Computed values

At the PBE level, the (001) surface plane of chlorargyrite (AgCl) (11.2 Å slab) shows an ionization energy of 5.61 eV. When AgCl (Fm-3m) is measured, the ionisation energy is 6 eV (photoemission threshold).
According to PBEsol, Sc4InN5(110) surface [I4/mmm, No. 139] (9.0 Å slab) has an ionization energy of 3.87 eV.
According to PBE, HfZrO4(110) surface [I4_1/a, No. 88] (7.1 Å slab) has an ionization energy of 6.18 eV.
At the HSE06@PBE level, a two-dimensional crystal of Hf2ZrS6 shows an ionization energy of 6.89 eV.